amorphous InGaZnO₄ with a low mass density of 4.75 g cm⁻³, O atom (bonded to 2 Ga and 1 Zn; 3.14 Å from the defect) at an O vacancy (charge 0; the missing O was bonded to 1 In, 1 Ga and 1 Zn; nearest metals In at 1.5 Å, Zn at 1.7 Å, Ga at 2.7 Å, Zn at 2.9 Å and Zn at 3.5 Å) / LAK on r2SCAN geometries (remark: such values missed their lab check; a learned potential made the glass; includes a lasting rearrangement of the glass) / ¹⁷O NMR quadrupolar coupling parameter C_Q: 4.39 MHz